First-principles data

| Crystal | System | Functional | Remark | Result |
|---|---|---|---|---|
| bare Cu(110) | tetrakis(dimethylamido)hafnium adsorbed on a full inhibitor layer of aniline (bound by aniline → C6H6N* + ½ H2; 3.7 per nm²), 1.08 nm² cell | optB88-vdW//r²SCAN+rVV10 | not checked against measurements | molecular adsorption energy (negative if bound) -1.02 eV |
| bare Ru(0001) | reaction MeSO3H → CH3O3S* + H* (by C-H scission; MeSO3H = methanesulfonic acid), 1.01 nm² cell | rev-vdW-DF2//r²SCAN+rVV10 | r2SCAN+rVV10 missed its lab check on barriers | transition-state energy (relative to the separated reactants) -0.23 eV |
| amorphous SiO2 bearing 4.1 fluorine atoms per square nanometer | reaction Ru(PhEt)(Et-chd) → Ru(PhEt)* + Et-chd (Ru(PhEt)(Et-chd) = (1-ethyl-1,4-cyclohexadiene)(ethylbenzene)ruthenium), simulation cell cross-section 1.45 nm² | r²SCAN+rVV10 | not checked against measurements; a structure isn't fully relaxed; one patch of a glass that a learned potential made; the slab has a lower form | reaction energy (from the separated reactants to the separated products) 2.90 eV |
| amorphous HfO2 with 6.7×10¹⁴ OH/cm² | Hf(NO3)4 adsorbed on a full inhibitor layer of butanethiol (bound by BuSH + OH* → C4H9S* + H2O; 3.3 per nm²), less one molecule per cell,, simulation cell cross-section 1.19 nm² | r²SCAN+rVV10 | one patch of a glass that a learned potential made | shortest distance from the molecule's O to the surface's H 2.23 Å; shortest distance from the molecule's Hf to the surface's O 2.16 Å; height of the precursor's Hf above the undisturbed layer's top heavy atom 0.3 Å; net Bader charge of the adsorbed molecule -0.19 e |
| amorphous Al2O3 with 7.2×10¹⁴ OH/cm² | reaction [C6H5O3P]H* + MoCl5 → [C6H5O3P]MoCl4* + HCl at a full inhibitor layer of phenylphosphonic acid (bound by PhPO3H2 + OH* → PC6H6O3* + H2O; 3.6 per nm²), simulation cell cross-section 1.11 nm² | r²SCAN+rVV10 | not checked against measurements; one patch of a glass that a learned potential made; the slab has a lower form | transition-state energy (relative to the separated reactants) 1.11 eV; activation barrier (from the adsorbed state) 2.06 eV |
| bare W(110) | HfCl4 adsorbed on a full inhibitor layer of benzenethiol (bound by PhSH → C6H5S* + ½ H2; 2.0 per nm²), 1.48 nm² cell | rev-vdW-DF2//r²SCAN+rVV10 | not checked against measurements | molecular adsorption energy (negative if bound) -0.64 eV |
| clean (100)-oriented TiN surface | reaction [C4H9S]* + WOCl4 → Cl* + [C4H9S]WOCl3 at a full inhibitor layer of butanethiol (bound by BuSH → C4H9S* + ½ H2; 5.6 per nm²), 1.78 nm² slab cell, gas phase at 10 Pa | transition-state theory on optB88-vdW//r²SCAN+rVV10 | not checked against measurements; from a constrained structure, not a true saddle; the reference layer relaxed to a lower form; the top may be a constrained point on the way into the layer; with estimated vibrations | log10 of the reaction probability per collision (400 °C) -14.8 |
| bare molybdenum(110) | reaction ZnEt2 → ZnEt* + Et* (ZnEt2 = diethylzinc) at a full inhibitor layer of butanethiol (bound by BuSH → C4H9S* + ½ H2; 5.9 per nm²), less one molecule per cell,, 1.54 nm² slab cell, gas phase at 10 Pa | transition-state theory on r²SCAN+rVV10 | not checked against measurements; from a constrained structure, not a true saddle; the top may be a constrained point on the way into the layer; with estimated vibrations | log10 of the prefactor of the reaction from the adsorbed state in s⁻¹ (250 °C) 12.7; log10 of the rate constant of the reaction from the adsorbed state in s⁻¹ (250 °C) 11.0 |
| β-Si3N4(0001) with 6.0 OH and 6.0 NH per nm², carrying the product of O-H* + Mo(MeCp)(CO)2(NO) → O-Mo(CO)2(NO)* + MeCpH | reaction Mo(CO)2(NO)* + H2 → Mo(CO)(NO)(H2)* + CO, 1.50 nm² cell, gas at 10 Pa | transition-state theory on HSE06-D3(BJ)//r²SCAN+rVV10 | not checked against measurements; a higher saddle may lie on the way; the precursor's own reaction is doubtful; the saddle may be that of another motion; the slab has a lower form | Arrhenius activation energy of the reaction from the adsorbed state (250 °C) 1.18 eV; log10 of the rate constant of the reaction from the adsorbed state in s⁻¹ (250 °C) 2.8; log10 of the reverse rate constant in s⁻¹ (250 °C) 12.3; log10 of the reaction probability per collision (250 °C) -11.1 |